Calculated properties

C2H8NO3P (space group P212121) | r2SCAN+rVV10 | electron mass (along a): 0.90 m_e | electron mass (along c): 1.2 m_e | electron mass (along b): 1.3 m_e
monoclinic Zn₃OF₄ (space group Cc, No. 9) | r²SCAN | electron mass (at 11° from the normal to the bc plane): 0.37 m_e | electron mass (along b): 0.38 m_e | electron mass (at 11° from c): 0.42 m_e
tetragonal BaSiAs₂ (space group I-42d, No. 122) | r2SCAN+rVV10 | electron mass (in the ab plane): 0.38 m_e | electron mass (along c): 0.78 m_e
rhombohedral LiThNSe (space group R-3m, No. 166) | r²SCAN | electron mass (in the ab plane): 0.72 m_e | electron mass (along c): 0.52 m_e
monoclinic Na₂ZrGeO₅ (space group P2₁/c, No. 14) | r²SCAN | electron mass (normal to the bc plane): 0.48 m_e | electron mass (along c): 0.53 m_e | electron mass (along b): 0.57 m_e
C2H8FN4O4P (space group Cc) | r2SCAN+rVV10 | electron mass (along a): 2.0 m_e | electron mass (along b): 12 m_e
tetragonal AgZn₂GaTe₄ (space group I-42m, No. 121) | r2SCAN+rVV10 | electron mass (in the ab plane): 0.11 m_e | electron mass (along c): 0.11 m_e
NaIn2AlCl6 (space group P-3m1) | r2SCAN+rVV10 | electron mass (in the ab plane): 0.43 m_e | electron mass (along c): 5.4 m_e
monoclinic Na₃TiCl₇ (space group Cm, No. 8) | r2SCAN+rVV10 | electron mass (at 17° from [10−1]): 6.9 m_e | electron mass (along b): 7.4 m_e | electron mass (at 3° from [101]): 9.8 m_e
RaPbZrTiO6 (space group P4mm) | r²SCAN | electron mass (in the ab plane): 0.60 m_e
monoclinic Cd₂AsCl₂ (space group P2₁/c, No. 14) | r2SCAN+rVV10 | electron mass (at 6° from [10−1]): 0.33 m_e | electron mass (along b): 0.54 m_e | electron mass (at 3° from [101]): 0.67 m_e
orthorhombic NaHgAuSe₂ (space group Pccm, No. 49) | r2SCAN+rVV10 | electron mass (along b): 0.27 m_e | electron mass (along c): 0.29 m_e | electron mass (along a): 0.87 m_e